r2SCAN, for the best-conducting or the mean polarisation run on Y3IrGa3 in C2/m (remark: above a zero of ε1 at 0.42 eV that is too damped to count) finished: energy of the lowest plasmon for the best-conducting or the mean polarisation = 13.99 eV
r2SCAN+rVV10 run on BiLa4Pt2 in Cmcm finished: shear modulus = 18 GPa, Young's modulus = 49 GPa
r2SCAN+U with independent particles and r2SCAN+U's gap, at long wavelengths run on TaVO4 in I41md finished: long-wave birefringence by independent particles = 0.006, long-wave refractive index by independent particles = 2.46
DFT (r2SCAN) run on MgRu2P in Cmcm, no spin finished: volume = 14 Å³ per atom
r2SCAN+rVV10 run on Sr2GaGeP in P21/m finished: magnetic moment = 0.0 μB per atom
DFT (r2SCAN) run on Mg2OSe in Pmmn finished: magnetic moment = 0.0 μB per atom
r2SCAN+D4 run on Ge2P3Si in C2/m finished: lattice thermal conductivity in r2SCAN with dispersion forces at 300 K in the best direction = 61.8 W/(m K)
DFT (r2SCAN) run on Al3Dy2Fe14 in R-3m, (02-21) face finished: surface energy = 1.9 J/m²
hybrid DFT (HSE06) run on Suzuki-type Br8Li6Mg in Fm-3m finished: theoretical band gap = 6.0 eV
hybrid DFT (HSE06) run on chalcopyrite BeSiAs2 in I-42d, temperature: 300 finished: lattice thermal conductivity in its best direction at 300 K by the Boltzmann equation in HSE06 = 140.45 W/(m K), mean lattice thermal conductivity with one isotope of each element at 300 K by the Boltzmann equation in HSE06 = 139.75 W/(m K), share of the heat-carrying phonons' scattering that is by four-phonon collisions at 300 K by the Boltzmann equation in HSE06 = 14.5 %, free path beyond which half of the heat is carried at 300 K by the Boltzmann equation in HSE06 = 437.2 nm, lattice thermal conductivity along a at 300 K by the Boltzmann equation in HSE06 = 137.28 W/(m K), lattice thermal conductivity along b at 300 K by the Boltzmann equation in HSE06 = 137.28 W/(m K)
DFT (r2SCAN) run on BiCaO6SrY in P21 finished: magnetic moment = 0.0 μB per atom
r2SCAN+U run on InCr(BO3)2 in R-3 finished: volume = 10 Å³ per atom